DFT results

compound, space group, method, shifted branch-point energy relative to the conduction band minimum [eV]
Cd3GeO5, P4/nmm, derived from HSE06 and from an estimate of the branch point (r²SCAN), 0.72
cinnabar-type HgTe, -, derived from HSE06 and from an estimate of the branch point (r²SCAN+rVV10), -0.76
GaBiGe7O18, P4_2nm, derived from HSE06 and from an estimate of the branch point (r²SCAN), 0.98
InZn2Mg2NS4, Pca2_1, derived from HSE06 and from an estimate of the branch point (r²SCAN), -0.38